When Ge4Se4SnTe (R3m, rhombohedral) ((0001) plane strained biaxially by -0.75%) is calculated with DFT (PBEsol), the strain energy is 0.824 meV atom⁻¹ and the mean in-plane stress (negative in compression) is -0.746 GPa.

We ran PET-MAD-S 1.6 (machine-learned potential) on NiAuPb2 (P-3m1) (-3.6% biaxial strain in the (10-10) plane, other dimensions held) and found that its strain energy is 34.25 meV atom⁻¹ and its mean in-plane stress (negative in compression) is -7.736 GPa.

When ordered Cd0.5Hg0.5S (I-42d, tetragonal) ((100) plane strained biaxially by +1.5%) is calculated with r2SCAN meta-GGA, the strain energy is 1.488 meV atom⁻¹ and the mean in-plane stress (negative in compression) is 0.612 GPa.

When Cs2Mg2S4Sr (C2/m, monoclinic) ((001) plane strained biaxially by +0.8%) is calculated with r2SCAN meta-GGA, the strain energy is 0.750 meV atom⁻¹ and the mean in-plane stress (negative in compression) is 0.497 GPa.

We ran r2SCAN meta-GGA on Cl2Cs (I4/mmm, tetragonal) (under uniaxial strain of -0.5% in the [100] direction) and found that its strain energy is 0.036 meV atom⁻¹ and its uniaxial normal stress (compression negative) is -0.055 GPa.

We ran BEEF-vdW on zinc-blende gallium mononitride (F-43m, cubic) (under +1.2% shear between [110] and [001]) and found that its strain energy is 0.776 meV atom⁻¹ and its shear stress is 1.769 GPa.

When TiSiC2 (P63mc) (-4.5% biaxial strain in the (10-10) plane, other dimensions held) is calculated with rMS-RPBEl, the strain energy is 67.43 meV atom⁻¹ and the mean in-plane stress (negative in compression) is -21.71 GPa.

We ran vdW-DF3-opt2 on ε-indium(II) selenide (under uniaxial strain of +1.5% in the [11-20] direction) and found that its strain energy is 0.993 meV atom⁻¹ and its uniaxial normal stress (compression negative) is 0.743 GPa.

When ordered Sn0.5Ge0.25Si0.25 (C2, monoclinic) (under uniaxial strain of +2.4% in the [100] direction) is calculated with HSE06 hybrid DFT, the strain energy is 4.915 meV atom⁻¹ and the uniaxial normal stress (compression negative) is 2.350 GPa.

When Ga5P3Sb2 (R3m) (+3% biaxial strain in the (11-20) plane) is calculated with PET-OMat-S (machine-learned potential), the strain energy is 16.59 meV atom⁻¹ and the mean in-plane stress (negative in compression) is 3.441 GPa.

We ran rev-vdW-DF2 on Br6IrLiRb2 (P-3m1, trigonal) ((11-20) plane strained biaxially by +2.4%) and found that its strain energy is 3.192 meV atom⁻¹ and its mean in-plane stress (negative in compression) is 0.679 GPa.

We ran r2SCAN meta-GGA on BGa2P3 (Cmc21, orthorhombic) (under uniaxial strain of +1.5% in the [010] direction) and found that its strain energy is 2.465 meV atom⁻¹ and its uniaxial normal stress (compression negative) is 3.084 GPa.

We ran vdW-DF2 on O6Pb2SbY (C2/m, monoclinic) (under +4.5% shear between [001] and [010]) and found that its strain energy is 5.587 meV atom⁻¹ and its shear stress is 2.580 GPa.

We ran CHGNet 0.3.0+D3(BJ) (machine-learned potential) on Ga3In3P4Sb2 (Cm, monoclinic) ((001) plane strained biaxially by +0.8%) and found that its strain energy is 0.327 meV atom⁻¹ and its mean in-plane stress (negative in compression) is 0.259 GPa.

When Al2In4P3Sb3 (P3m1, trigonal) (under uniaxial strain of -0.8% in the [11-20] direction) is calculated with MACE-MPA-0 (machine-learned potential), the strain energy is 0.365 meV atom⁻¹ and the uniaxial normal stress (compression negative) is -0.502 GPa.

When SrRu2O6 (P-31m) (-1.6% biaxial strain in the (10-10) plane) is calculated with GAM, the strain energy is 3.151 meV atom⁻¹ and the mean in-plane stress (negative in compression) is -2.026 GPa.